Simulation summary

intermetallic LiEu$_2$ (I4/mmm)
functional: r2SCAN
nearest-neighbour bond length d(Li–Eu): 3.53 angstrom

Ni$_2$GaSe$_2$S (Cc)
functional: r2SCAN
S NQCC (absolute value): 8.56 MHz
highest S NQR frequency: 4.73 MHz

Rh$_3$SnB (rhodium tin boride) (I4/mcm)
functional: r2SCAN
atomic volume: 13.9 Å^3/atom

defect chalcopyrite CdAl$_2$Se$_4$
functional: r2SCAN+rVV10
density-of-states mass of conduction electrons: 0.22 m0
CB effective density of states at 300 K: 2.6e+18 cm⁻³
splitting between the lowest and second-lowest conduction bands: 0.75 eV
hole effective mass m$_p$*: 1.6 m0
density of states effective mass of holes: 8.2 m0
N$_v$ at 300 K: 5.9e+20 cm⁻³

intermetallic Hf$_2$RuIr (Cmcm)
functional: r2SCAN
shear modulus μ: 67.7 GPa
Young's modulus: 183 GPa
Poisson's ratio σ: 0.35
density: 15.5 g/cm³
bulk modulus (K): 207 GPa
universal elastic anisotropy index: 1.4

intermetallic MgHfAu$_4$ (C2/m)
functional: r2SCAN
Hf NQCC (absolute value): 551 MHz
highest Hf NQR frequency: 114 MHz

YHfZn17 (R3m)
functional: r2SCAN
plasma frequency: 4.03 eV
rms electron group velocity at E$_F$: 7.07 ×10⁵ m/s
bulk resistivity × electron mean free path: 22.4 ×10⁻¹⁶ Ω m²
smallest principal plasma frequency: 3.98 eV
ω$_p$,max: 4.14 eV
resistivity scaling figure of merit ρλ for the best axis: 22.3 ×10⁻¹⁶ Ω m²

K$_3$Y(BO$_3$)$_2$ (Pnnm)
functional: r2SCAN
elastic modulus c$_{44}$: 60.3 GPa
elastic modulus c$_{55}$: 3.5 GPa
elastic modulus c$_{66}$: 3.9 GPa

BaCu$_2$GeSe$_4$ (P3$_1$21)
functional: r2SCAN+rVV10
pressure coefficient of the band gap dE_g/dP: 74.3 meV/GPa
calculated volume deformation potential of the band gap a$_V$: -3.98 eV
calculated rate of change of the minimum vertical gap with the natural logarithm of volume: -3.90 eV
bulk modulus (K): 53.5 GPa

SrPdIn2Ge (I4mm)
functional: r2SCAN
formation energy: -0.63 eV per atom

K$_2$CaI$_2$Br$_2$ (Immm)
functional: r2SCAN+rVV10
atomic volume: 36.3 Å^3/atom

ScCu5 (P6/mmm)
functional: r2SCAN
Fermi-level density of states: 0.51 per eV per atom

Sb$_4$O$_7$ (P-1)
functional: r2SCAN with spin–orbit coupling
valence-band spin splitting: 0.00 meV
linear-in-k valence-band spin-splitting parameter: 0.00 eV Å
conduction-band spin splitting Δ$_c$: 0.00 meV
coefficient α of the linear-in-k spin splitting in the conduction band: 0.00 eV Å

LaFe2SiC (Cmcm)
functional: r2SCAN
number of electrons in occupied 5d states per La atom: 2.3
number of electrons in occupied 4f states per La atom: 0.2
lanthanum 4f band centre (filled states only, Fermi level at zero): -2.10 eV
number of electrons in occupied 3d states per Fe atom: 6.7
iron 3d band centre (filled states only, Fermi level at zero): -2.72 eV
number of electrons in occupied 3p states per Si atom: 3.1

Ag$_6$SiO$_4$(SO$_4$) (I4$_1$/amd)
functional: HSE06
calculated minimum direct band gap: 0.91 eV
calculated band gap including spin-orbit coupling: 0.90 eV
calculated lowest direct bandgap including spin-orbit interaction: 0.90 eV

Ba4Bi2S (I4/mmm)
functional: HSE06
calculated minimum direct band gap: 1.00 eV
calculated band gap including spin-orbit coupling: 0.54 eV
calculated lowest direct bandgap including spin-orbit interaction: 0.54 eV